Simulation summary

Q: What does HSE06@PBE give for tetragonal zirconium orthosilicate (I41/amd, No. 141) (ε_biax = +0.5% in the (100) plane)?
A: The calculated minimum vertical band gap is 7.123 eV.

Task: estimate the LDA result for trigonal ordered SnS1.5Se0.5 (P3m1, No. 156) (at 2 GPa).
Answer: calculated minimum vertical band gap 0.780 eV

Q: What does HSEsol give for tetragonal BTO ((100) in-plane biaxial strain of +1.5%, no out-of-plane cell relaxation)?
A: The calculated minimum vertical band gap is 3.641 eV.
In experiments on unstrained BaTiO3 (tetragonal, P4mm), the smallest direct gap is 3.05 eV (single crystal, 298 K, from k^2 extrapolation, optical absorption edge).

Q: What does HSE06 give for orthorhombic PbSiO4 (Cmmm, No. 65)?
A: The calculated minimum vertical band gap is 1.252 eV.

Task: estimate the GW (G0W0@LDA) result for carobbiite (potassium fluoride) (+1.5% uniaxial strain parallel to [111]).
Answer: calculated minimum vertical band gap 10.14 eV
Measurements on unstrained KF (Fm-3m) find a band gap of 10.9 eV.

Q: What does PBEsol give for orthorhombic PbHg2ZnTe4 (Pmm2, No. 25) (ε_biax = +0.5% in the (001) plane) (remark: doubtful: the gap is so narrow that the bands may be crossed or inverted)?
A: The calculated minimum vertical band gap is 0.612 eV.

Q: What does GW (G0W0@PBE) give for monoclinic ordered GaP0.5As0.5 (Pm, No. 6)?
A: The calculated minimum vertical band gap is 1.846 eV.
In the lab, GaP0.5As0.5 (alloy, F-43m) shows a smallest direct gap of 2.04 eV (polycrystal, 1e+17 carriers per cm³, 300 K, electroreflectance).

Q: What does r²SCAN give for Cu2InGaO4 (P-3m1) (+1.2% biaxial strain in the (0001) plane)?
A: The calculated minimum vertical band gap is 1.224 eV.